## Mg3AlBS6 (Pmn2_1)
DFT-PBE results
average volume per atom: 19.8 Å3/atom